Simulation summary

When the gas-phase ion-pair formation e⁻ + Co(SiCl3)(CO)3 → Co(CO)3⁺ + SiCl3⁻ + e⁻ is calculated with ωB97M-V//ωB97X-D3(BJ) (remark: not checked against measurements; far from the other functionals), the 0 K thermochemical limit for the reaction is 6.05 eV.
We ran B3LYP-D4/C-PCM on the attack of F⁻(aq) that cleaves the Y–O linkage in Y(OH)2(H2O)–OSi(OH)3 (a molecular model of yttrium silicate) (3 additional explicit water molecules, 1 M etchant, pathway in which the metal first binds the incoming group) (remark: this method missed its lab check; rough, as its top isn't a saddle; the metal has fewer neighbors than in many solids, so may react far more easily than its film; the metal may hold too few waters; ωB97M-V's barriers on metals are below measured ones; forms with a further bridge, which can be much lower, were left out) and found that its rise in G at 25 °C evaluated between the same two points as the ωB97M-V barrier is 24.0 kJ mol⁻¹.
We ran HISS on Mn_Si in silicon (total spin moment of 2 μB in the +1 charge state and 3 μB in the 0 charge state) (remark: may be a broken-symmetry spin state; the carrier changes its orbital on the way; such barriers missed their lab check, and real ones can be far lower) and found that its Marcus-theory energy barrier to electron capture, initial charge +1 is 1.56 eV and its non-radiative hole-capture barrier by Marcus theory, starting from charge state 0 is 0.16 eV.
We ran rev-vdW-DF2//r²SCAN+rVV10 on a full inhibitor layer of pyrrole (bound by pyrrole + OH* → C4H4N* + H2O) on amorphous SiO2 surface with an OH density of 4.1 nm⁻² (2.8 molecules per nm² in a 1.45 nm² surface cell) (remark: r2SCAN+rVV10 missed its lab check on layers' densities and losses; one patch of a glass that a learned potential made; the full layer is unfavourable at 200 °C and 100 Pa; the slab has a lower form; this layer may not form) and found that its mean energy of reaction per molecule is 0.51 eV and its adsorption reaction energy of the weakest-bound molecule in the layer (negative = exothermic) is 0.73 eV.
When an H atom (neighbours Zn at 1.79 Å (which has 4 O), In at 1.97 Å (4 O); nearest O at 2.63 and 2.71 Å) at interstitial H (charge -1; as H on metal; nearest metals Zn at 1.8 Å, In at 2.0 Å, Ga at 2.8 Å, Ga at 3.1 Å and In at 3.2 Å) in a-InGaZnO4 is calculated with LAK on r²SCAN geometries (remark: such values missed their lab check, which had only other elements; a learned potential made the glass; usually not the lowest form at this charge), the ²H C_Q is 0.055 MHz and the quadrupolar asymmetry parameter η_Q is 0.12.
We ran optB88-vdW//rev-vdW-DF2 on SiF4 adsorbed at the (011) face of IrSi with Si termination (axis convention b < a < c) (remark: the same calculation in rev-vdW-DF2 missed its lab check) and found that its adsorption energy, with more negative values meaning stronger binding is -0.31 eV and its E_f [HF(g)/SiH4(g)/H2(g) reference] is -5.67 eV.
We ran r2SCAN meta-GGA on indium phosphide (space group F-43m) (shear plane (001), shear direction [110], remaining stresses zero) and found that its relative change in shear-plane spacing at 1.4% shear strain is 0.0 %, its relative change in shear-plane spacing at 3.5% shear strain is 0.1 %, its relative change in shear-plane spacing at 7% shear strain is 0.5 %, its relative change in shear-plane spacing at 10.5% shear strain is 1.0 %, its relative change in shear-plane spacing at 14% shear strain is 1.7 % and its relative change in shear-plane spacing at 17.5% shear strain is 2.6 %.
We ran HSE06 hybrid DFT on the nitrogen-on-oxygen substitutional defect in amorphous indium-gallium-zinc oxide (In:Ga:Zn molar ratio of 1:1:2) (O site originally coordinated by two Ga at 1.80 and 1.88 Å and one Zn at 1.96 Å) (remark: a learned potential made the glass; not checked against measurements, and a related check on crystals missed; the RPA puts such levels lower in energy; one site in one model) and found that its transition level (+/-) below E_c is 1.18 eV.
When antipolar orthorhombic (Pbca) Hf0.5Zr0.5O2 with La on 12.5% of the cation sites and compensating vacancies on 3.12% of the O sites (stress-free, one quasi-random Hf14Zr14La4O62 cell) is calculated with DFT-LDA (remark: not checked against measurements), the ΔE vs. Pca2_1 is -1.9 meV per formula unit.
When [Ir(cyclo-CCHCHCHCH)(C2H4)2] adsorbed on the (211) surface of iridium is calculated with rev-vdW-DF2 (remark: this method missed its lab check), the formation energy, ΔE_form, using solid Ir, CH4 gas and H2 gas as references is 5.91 eV.
We ran ωB97M(2) with measured sublimation enthalpies and rev-vdW-DF2's formation energy of the solid on the reaction Ti(CH3)Cl3(g) + 21/2 SiH2Cl2(g) → TiSi2(s) + SiCl3CH3(g) + 6 SiHCl3(g) + 3/2 SiCl2(g) + 15/2 H2(g) (remark: the same calculation in ωB97M-V missed its lab check) and found that its Δ_rH(298 K) is -0.04 eV.
When the band of the O-H stretch of hydrogen-bonded OH bonded to two Al (the lower in wavenumber of 2 such; one mode per cell) at the reacting site after the step O-H* + Hf(OMe)4 → O-Hf(OMe)3* + MeOH on hydroxylated α-Al2O3(0001) surface with 15.3 bridging OH groups per nm² (1.4 nm² supercell) is calculated with DFT (PBEsol) (remark: such values missed their lab check in r2SCAN+rVV10; the product may have lower forms), the harmonic normal-mode frequency is 3074 cm^-1.